First-principles data

At the r2SCAN shifted to the HSE06 gap + SOC level, TlPb2InBr6 (R3) shows a calculated absorption onset relative to the band gap of 0.25 eV, a direct-transition absorption onset at α = 10 × 10⁴ cm⁻¹ of 3.17 eV, an α$_{dir}$(589 nm) of 0.00 per μm and an ideal solar cell efficiency η (thickness L = 0.5 μm, direct absorption) of 10.1 %.
At the r2SCAN+rVV10 level, BiB$_{4}$O$_{6}$(OH)$_{3}$ (P-1) shows an electron effective mass along a direction 17° from [100] of 1.2 m_0, a m$_{e}$* at 20° from [111] of 1.8 m_0 and a m$_{e}$* at 10° from [1−11] of 2.3 m_0.
According to r2SCAN+rVV10 shifted to the HSE06 gap, ernstburkeite (C$_{2}$H$_{30}$MgO$_{18}$S$_{2}$) has a direct-transition absorption onset at α = 1 × 10⁴ cm⁻¹ of 7.87 eV, a calculated absorption onset relative to the band gap of 0.62 eV, a direct-transition absorption onset at α = 10 × 10⁴ cm⁻¹ of 8.82 eV, an α$_{dir}$(589 nm) of 0.00 per μm and an ideal solar cell efficiency η (thickness L = 0.5 μm, direct absorption) of 0.0 %.
At the hybrid DFT (HSE06) level, BaAg$_{2}$SnTe$_{3}$S (P1) shows a calculated smallest direct gap of 0.78 eV, a calculated E$_{g}$ (with SOC) of 0.79 eV and a calculated lowest direct energy gap with spin–orbit effects of 0.79 eV.